Computed values

Calculations on orthorhombic Sc4As3S [Cmmm, no. 65] with r2SCAN yield a volume of 19.8 Å³ per atom.
Calculations on cubic InGa26N27 [Fm-3m, no. 225] with r2SCANh yield a theoretical band gap of 1.88 eV.
Calculations on orthorhombic Mg2HgCdS4 [Pmn2_1, no. 31] with r2SCAN+rVV10 yield a volume of 23.9 Å³ per atom.
With an optimally tuned hybrid (PBE-based, with a spin-orbit correction), we obtain for orthorhombic Y3AlO6 [Cmc2_1, no. 36] a theoretical excess of the least direct gap over the band gap, by the optimally tuned hybrid of 0.14 eV.